Calculated properties

HISS predicts that the (10-10) facet of Ni2W in P6/mmm (thickness t = 3.5 Å) has a density of states within about 0.2 eV of the Fermi level of 0.429 states/eV per atom, a spin polarisation near the Fermi level of -19.23 % and a largest spin moment on one atom of 1.015 μB.
HISS gives the (010) facet of Pb5S3Te2 in R-3m (thickness t = 6.5 Å) an electron affinity of 4.32 eV.
rev-vdW-DF2 predicts that Al5V4 in I4/mmm has a calculated band gap of 0.00 eV.
PBEsol gives Bi_Sn (4-fold site) in GeN8Si3Sn2 in R3m (1 out of 4) (remark: doubtful) a net spin moment of the cell of 0.151 μB and a largest spin moment on one atom of 0.040 μB.